Calculated properties

tetragonal LiAg5Sb2O8 [P-4] was studied in hybrid DFT (HSE06) (remark: doubtful: the cell and its end members may not have kept one structure), where its ΔE_mix vs. P-43n Ag3SbO4 and P-43n Li3SbO4 equals 3.441 meV/atom.